First-principles data

Compound  System  Theory  Remark  Integrated IR absorption intensity per cell, polarised along the surface normal [km/mol]
amorphous SiO2 with a surface OH density of 4.1 nm⁻²  band of the O-H stretch of weakly hydrogen-bonded OH bonded to Si (one mode per cell) at the reacting site after the step O-H* + (O)2Hf(C5H5)(NMe2)* → (O)3Hf(C5H5)* + HNMe2 (earlier: HfCp(NMe2)3 binds at O-H and loses NMe2 as HNMe2, then the grafted group loses NMe2 as HNMe2 to another O-H), A_cell = 1.5 nm²  rev-vdW-DF2  not checked against measurements; one small patch, and a learned potential made the glass; the product may have lower forms  6.1